Si₃Sb₄ (P4̄3m, #215)
functional: DFT-PBEsol
lowest optical-branch frequency at the BZ center (negative for an imaginary mode): 50.74 cm^-1

Ni₂FeTaO₆ (R3, #146)
functional: PET-OMat-S (machine-learned potential)
lowest optical-branch frequency at the BZ center (negative for an imaginary mode): 146.1 cm^-1